Computed values

Bi₃SbV₄O₁₆ in P2 by HSE06 hybrid DFT -> computed energy band gap 3.24 eV
Rb₂IrO₂F₄ in C2/m, (110) surface plane, 10.3 Å thick by HSE06 hybrid DFT (remark: doubtful: the cells may be in different spin or electronic states, so their differences needn't come from the stated change) -> computed energy band gap 1.80 eV